According to r2SCAN, the (100) α-sodium tetrathioantimonate surface has an E_surf of 0.28 J/m^2. According to r²SCAN+rVV10, the (001) Cs7Zn12InSe16 surface [P1, no. 1] (another cut) (remark: may be polar) has an E_surf of 0.74 J/m^2. At the r2SCAN level, the (103) ordered Sr0.75Ca0.25O2 surface [P4/mmm, no. 123] (remark: perhaps lowered by a distortion) shows an E_surf of 0.57 J/m^2. According to r2SCAN, the (110) surface of MgBeSi2N4 [Pc] (remark: may be polar) has an E_surf of 2.14 J/m^2. According to r²SCAN+rVV10, the (11-20) ordered GeTe0.5Se0.5 surface [R3m, no. 160] has an E_surf of 0.50 J/m^2. According to r2SCAN, the (001) Ba3O(O2)2 surface [I4mm, no. 107] (remark: may be polar) has an E_surf of 0.50 J/m^2. According to r2SCAN, the (102) Ru2AlAs surface [P2_1, no. 4] has an E_surf of 1.76 J/m^2. At the r²SCAN+rVV10 level, the (001) surface of KBi2OS2Cl [P4/nmm] shows an E_surf of 0.20 J/m^2. At the r2SCAN level, the (100) Ti2RuIr2GeSi surface [Cc, no. 9] (remark: may be polar) shows an E_surf of 2.16 J/m^2. At the r²SCAN+rVV10 level, the (010) surface of Na2AgAs [Pnma] shows an E_surf of 0.61 J/m^2. According to r²SCAN+rVV10, the (310) PtTlPb surface [P4/mbm, no. 127] has an E_surf of 0.72 J/m^2. At the r²SCAN+D4 level, the (0001) surface of Bi4Se [R-3m] shows an E_surf of 0.19 J/m^2. According to r²SCAN+rVV10, the (120) HfGe7Se16 surface [P-4, no. 81] has an E_surf of 0.57 J/m^2. At the r2SCAN level, the (103) BaSrCaH4F2 surface [I4mm, no. 107] shows an E_surf of 0.33 J/m^2. At the r2SCAN level, the (210) Ca6ZrO8 surface [Fm-3m, no. 225] shows an E_surf of 1.31 J/m^2. According to r2SCAN, the (130) surface of LuHf2ZrN5 [Cmcm] (remark: may be polar) has an E_surf of 1.90 J/m^2. At the r²SCAN+rVV10 level, the (110) Gd3NTe3 surface [P2_1/c, no. 14] shows an E_surf of 0.75 J/m^2. At the r²SCAN+rVV10 level, the (001) facet of zinc gallium sulfide (ZnGa2S4) [Pnma, no. 62] shows an E_surf of 0.27 J/m^2. At the r²SCAN+D4 level, the (10-11) Al(NH3)PO4 surface [P3, no. 143] (remark: may be polar) shows an E_surf of 0.97 J/m^2. At the r²SCAN+rVV10 level, the (131) surface of K2HfTe3 [C2/m] shows an E_surf of 0.29 J/m^2. According to r2SCAN, the (10-11) Ag3BiS3 surface [R3c, no. 161] has an E_surf of 0.30 J/m^2. According to r2SCAN, the (110) Sr3B2N4 surface [Pm-3m, no. 221] has an E_surf of 1.05 J/m^2. According to r2SCAN, the (107) V5Mn4Fe2 surface [I4/mmm, no. 139] has an E_surf of 2.51 J/m^2. According to r2SCAN, the (133) HfTa3Ni2 surface [Fmm2, no. 42] (no spin) has an E_surf of 2.79 J/m^2.